Calculated properties

Sr4PdAg3 (R-3m) was studied in PET-OMat-S (machine-learned potential), where its lowest zone-centre optic mode frequency (negative when imaginary) equals 46.99 1/cm. Within PET-MAD-S 1.6 (machine-learned potential), Ag5HF4 (R-3m) is found to have a lowest zone-centre optic mode frequency (negative when imaginary) of -259.6 1/cm. Ca2HFBr2 (P-4m2) was studied in GGA-PBEsol (remark: doubtful: it relaxed to a cell whose proportions differ from the given one's by over 8%), where its lowest zone-centre optic mode frequency (negative when imaginary) equals 76.74 1/cm, its mean high-frequency relative permittivity equals 3.673, its static refractive index n(0) averaged over directions equals 1.916 and its birefringence (n_e − n_o) equals -0.042. Within MACE-MPA-0 (machine-learned potential), Mg5SSeTe3 (R3m) is found to have a lowest zone-centre optic mode frequency (negative when imaginary) of 26.47 1/cm. Within GGA-PBEsol, In3Y4Fe2 (P2/m) is found to have a lowest zone-centre optic mode frequency (negative when imaginary) of 76.27 1/cm. Within HSE, Ru3Pt2Ni (C2/m) is found to have a lowest zone-centre optic mode frequency (negative when imaginary) of 103.6 1/cm. TaAg6Al5 (Cmmm) was studied in MACE-MPA-0 (machine-learned potential), where its lowest zone-centre optic mode frequency (negative when imaginary) equals -30.24 1/cm. Ba3Zn2Sn4 (C2/m) was studied in GGA-PBEsol, where its lowest zone-centre optic mode frequency (negative when imaginary) equals 35.32 1/cm. Within GGA-PBEsol, U2Fe3Al (P6_3/mmc) (remark: doubtful) is found to have a lowest zone-centre optic mode frequency (negative when imaginary) of -65.85 1/cm. CoPt (Amm2) was studied in PET-OMat-S (machine-learned potential), where its lowest zone-centre optic mode frequency (negative when imaginary) equals 93.81 1/cm. SrAgAs (Immm) was studied in PET-MAD-S 1.6 (machine-learned potential), where its lowest zone-centre optic mode frequency (negative when imaginary) equals 47.40 1/cm. Within r²SCAN, RbKGeF6 (P312) is found to have a lowest zone-centre optic mode frequency (negative when imaginary) of -51.55 1/cm. CdZnTe2 (R3m) (-3% biaxial strain in the (0001) plane) was studied in optB88-vdW, where its lowest zone-centre optic mode frequency (negative when imaginary) equals 28.61 1/cm. KNaNb2O6 (Cm) was studied in MACE-MPA-0 (machine-learned potential) (remark: doubtful), where its lowest zone-centre optic mode frequency (negative when imaginary) equals 69.16 1/cm. Within SevenNet-l3i5 (machine-learned potential), BaIrRhO6 (P-31m) is found to have a lowest zone-centre optic mode frequency (negative when imaginary) of 46.48 1/cm. HfZrTi2Fe2Ru2 (P-4m2) was studied in GGA-PBEsol, where its lowest zone-centre optic mode frequency (negative when imaginary) equals 105.4 1/cm. Within PET-OMat-S (machine-learned potential), Y2Co2CSn2 (C2/m) is found to have a lowest zone-centre optic mode frequency (negative when imaginary) of 82.47 1/cm. PtZn7 (Fm-3m) was studied in GGA-PBEsol, where its lowest zone-centre optic mode frequency (negative when imaginary) equals 90.78 1/cm. Within GGA-PBEsol, LiMnAu2 (Fm-3m) is found to have a lowest zone-centre optic mode frequency (negative when imaginary) of 83.42 1/cm. ScCuZnAl (F-43m) was studied in HSE12, where its lowest zone-centre optic mode frequency (negative when imaginary) equals 131.7 1/cm. Within GGA-PBEsol, Cu2CdSiO4 (Ama2) is found to have a lowest zone-centre optic mode frequency (negative when imaginary) of -32.32 1/cm. C5H11NO2 (P2_1/c) (at a pressure of 4 GPa) was studied in MACE-MPA-0+D3(BJ) (machine-learned potential), where its lowest zone-centre optic mode frequency (negative when imaginary) equals 36.97 1/cm. MgZnPb (P6_3/mmc) was studied in HSEsol, where its lowest zone-centre optic mode frequency (negative when imaginary) equals 26.50 1/cm. Within SevenNet-l3i5 (machine-learned potential), LiMn3C (Pm-3m) is found to have a lowest zone-centre optic mode frequency (negative when imaginary) of 173.3 1/cm.